1. Na6ZnO4 (No. 186): r²SCAN avg. Bader charge (Na) 0.84 e, avg. Bader charge (Zn) 1.10 e, avg. Bader charge (O) -1.53 e
2. La8P3Te4S (R-3m): r2SCAN+rVV10 tellurium 5s band centre (filled states only, Fermi level at zero) -11.81 eV, n(Te 5p) per atom summed over filled states 4.4, tellurium 5p band centre (filled states only, Fermi level at zero) -3.50 eV, n(S 3p) per atom summed over filled states 4.5, sulfur 3p band centre (filled states only, Fermi level at zero) -4.53 eV
3. Hf7Co2Sn2 (No. 44): r²SCAN Hf–Co nearest-neighbor distance 2.51 angstrom, Hf–Sn nearest-neighbor distance 2.94 angstrom
4. Ba2VO(PO4)2 (No. 15): r2SCAN+U modulus of elasticity in shear 31.3 GPa, Young modulus 79.4 GPa, Poisson ratio 0.27, density ρ 4.12 g/cm³, bulk modulus 55.9 GPa, universal anisotropy index A^U 0.61
5. ZnInGaSe2S2 (No. 1): r²SCAN V/N 24.4 A^3/atom
6. Al19CrO30 (No. 1): r2SCAN+U V/N 8.6 A^3/atom
7. K2B4O7 (No. 2): r²SCAN band gap pressure coefficient 105 meV/GPa, calculated derivative of the band gap with respect to ln V -4.85 eV, calculated rate of change of the minimum vertical gap with the natural logarithm of volume -4.85 eV, bulk modulus 46.2 GPa
8. C6H5Ag2ClO5S (No. 14): r2SCAN+rVV10 hole effective mass along the c axis 1.5 m₀, hole effective mass along the b axis 2.8 m₀